Calculated properties

HSE predicts that Co$_{2}$Pt$_{2}$NiAl$_{5}$ (Amm2, No. 38) (+2.4% uniaxial strain parallel to [010]) has a computed VBM–CBM gap of 0.0 eV.
r²SCAN predicts that Sc$_{4}$SiGeO$_{10}$ (I-4m2, No. 119) has a computed VBM–CBM gap of 3.3 eV.
HISS predicts that tetragonal lead titanate (P4mm, No. 99) (shear strain of +2.25% between the [110] and [001] directions) has a computed VBM–CBM gap of 3.8 eV.
DFT-LDA predicts that Pd$_{2}$CrTe$_{4}$ (C2/m, No. 12) (moments aligned in the same direction) has a computed VBM–CBM gap of 0.0 eV.
HSE predicts that magnesium oxide has a computed VBM–CBM gap of 6.2 eV. Experimentally, it has a band gap of 7.7 eV (direct, optical).
HSE predicts that MgCd$_{2}$Zn$_{2}$O$_{5}$ (I-4m2, No. 119) (+1.6% (001) biaxial strain, out-of-plane dimension fixed) has a computed VBM–CBM gap of 1.9 eV.
AM05 predicts that Ni$_{2}$In (Pnma, No. 62) (+1.5% [001] uniaxial strain, lateral dimensions fixed) has a computed VBM–CBM gap of 0.0 eV.
revPBE0 predicts that ZnMn2TiO6 (R3) has a computed VBM–CBM gap of 3.4 eV.
RS-DDH gives BaSrPb$_{2}$Te$_{4}$ (P2/m, No. 10) a computed VBM–CBM gap of 2.1 eV.
r²SCAN gives YCoNi3Sn6 (Cm) (-3% biaxial strain in the (001) plane, other dimensions held) a computed VBM–CBM gap of 0.0 eV.
evGW@r2SCAN predicts that ZnInGaSe$_{3}$Te (P1, No. 1) (P1 ordering, 67% unlike pairs) has a computed VBM–CBM gap of 2.2 eV.
revPBE0 predicts that NaLiScSbS$_{4}$ (P2/m, No. 10) has a computed VBM–CBM gap of 2.8 eV.